Calculated properties

Within LDA, AgIrAu10 in P-1 (remark: doubtful: it includes the strain energy of another functional's geometry) is found to have a formation energy referenced to the C2/m phases of IrAu5 and AgAu5 of 13.17 meV per atom.